Simulation summary

rVV10 predicts that CuPtF$_{6}$ (copper platinum fluoride) (space group R-3, rhombohedral) (uniaxial [0001] strain of +2%) has a net moment of 0.12 μB per atom.
PBEsol gives intermetallic Co$_{7}$Ag (space group Fm-3m, cubic) a net moment of 1.42 μB per atom.